First-principles data

Task: estimate the HISS result for O vacancy with 2 added H atoms near the amorphous HfO2/amorphous InGa3Zn2O8 interface (at a depth of 2.5 Å in amorphous InGa3Zn2O8 from interface 1) (remark: one site in one model; shallow levels aren't counted; the passivant doesn't stay bonded at the defect; includes a wider rearrangement of the stack).
Answer: stable charge state q at EF = EV (amorphous InGa3Zn2O8) 4 e and stable defect charge for the Fermi level at the bottom of the conduction band of amorphous InGa3Zn2O8 2 e

Q: What does DFT-r2SCAN give for V_O near the a-Al2O3/a-InGa3Zn2O8 interface (site with 2 Ga and 2 Zn neighbors in amorphous InGa3Zn2O8, 5.0 Å away from interface 1) (remark: one site in one model; shallow levels aren't counted; includes a wider rearrangement of the stack; a lower structure may be missing)?
A: The stable charge state q at EF = EV (amorphous InGa3Zn2O8) is 2 e and the stable defect charge for the Fermi level at the bottom of the conduction band of amorphous InGa3Zn2O8 is 0.00 e.